DFT results

bixbyite In2O3 in Ia-3, Sn on In's site next to Zn on In's site, charge +1, spin 1/2, on the In site with 6 O at a mean 2.19 Å and the In site with 6 O at a mean 2.19 Å, about C1 symmetry, nucleus: In with 6 O at 2.15 to 2.19 Å, 2.17 Å from the atom with the most spin
functional: DD-PBE0 on HSE06 geometries
remark: a lower, rearranged state exists; the isotropic part lacks core polarization
isotropic ¹¹⁵In hyperfine coupling a: -118 MHz
axial ¹¹⁵In hyperfine coupling b (A∥ = a + 2b): -3.30 MHz